{"formula": "Zr3ON", "sg": "R3c", "xc": "hybrid DFT (HSE06)", "remark": "doubtful: it includes the strain energy of another functional's geometry", "ΔH_mix relative to Zr3O2 (R-3c) and Zr3N2 (R-3c) [meV/atom]": -10.06}